* IrIn5 (Pmma): r²SCAN+SOC DOS within ~0.4 eV of E_F 0.336 states/eV per atom
* Ca2Rh3P (R-3m), Rh-site Pd (Pd_Rh), sublattice concentration 1/12: DFT-HSE06 DOS within ~0.4 eV of E_F 0.347 states/eV per atom